DFT results

When a free-standing 3.06 nm thick (100) film of RuSi in Pm-3m (21 atomic layers, both faces Si-terminated, 300 K, current along [010], by projection on atomic spheres) is calculated with DFT (r2SCAN), the relative surface-state contribution to the ballistic conductance (states with over 75% weight within 5 Å of the surface) is 42 %.
We ran DFT (r2SCAN) on a freestanding (101) thin film (t = 3.09 nm) of Al3Os2 in I4/mmm, No. 139 (51 atomic planes thick, aluminum outermost on each side, initially 0.59 Å from the aluminum plane beneath, conduction along [010] at 300 K, decomposed by atomic-sphere weights) (remark: magnetic here, unlike the bulk, perhaps spuriously; functionals differ widely on its moments) and found that its relative surface-state contribution to the ballistic conductance (states with over 75% weight within 5 Å of the surface) is 7 %.